Computed values

GGA-PBE predicts that C11b TaNi2 (wavelength: 633, thickness: 10) has a least plasma energy over polarisations of 3.80 eV, an energy of the lowest plasmon of 16.92 eV, a width of the clear window above the lowest plasmon of 0.00 eV, a reflectance at 633 nm of 53 %, a plasmonic quality −ε1/ε2 at 633 nm of 0.00 and a lightness L* of 80.